Calculated properties

With r2SCAN with HSE06's shift, we obtain for amorphous germanium-antimony-tellurium (17 at.% Ge, 29 at.% Sb and 54 at.% Te) (remark: a learned potential made the glass; this method failed a lab check: Tauc gap, between like materials) a computed band gap energy by the Tauc method of 0.491 eV.
Calculations on amorphous nickel-boron-phosphorus (48 at.% Ni, 29 at.% B and 23 at.% P) with DFT (r2SCAN) (remark: a learned potential made the glass) yield an isochoric specific heat capacity from harmonic phonons at 100 K of 0.245 J g⁻¹ K⁻¹, an isochoric specific heat capacity from harmonic phonons at 150 K of 0.358 J g⁻¹ K⁻¹, an isochoric specific heat capacity from harmonic phonons at 200 K of 0.435 J g⁻¹ K⁻¹, an isochoric specific heat capacity from harmonic phonons at 250 K of 0.487 J g⁻¹ K⁻¹, an isochoric specific heat capacity from harmonic phonons at 300 K of 0.523 J g⁻¹ K⁻¹ and an isochoric specific heat capacity from harmonic phonons at 400 K of 0.569 J g⁻¹ K⁻¹.
Calculations on amorphous Mg-doped In2O3 (10 cation % Mg) with r2SCAN+rVV10 (remark: a learned potential made the glass) yield an amorphous limit of thermal conductivity (Cahill–Pohl) at 300 K of 0.90 W m-1 K-1, a Cahill–Pohl κ_min in the high-temperature limit of 1.0 W m-1 K-1, a longitudinal acoustic (LA) sound velocity v_LA of 5.05 km s⁻¹ and a transverse sound velocity v_t of 2.51 km s⁻¹.
Calculations on amorphous (Ti0.39Si0.37Hf0.24)O2 with r2SCAN+rVV10 (remark: a learned potential made the glass) yield a mass density of 4.58 g/cm^3.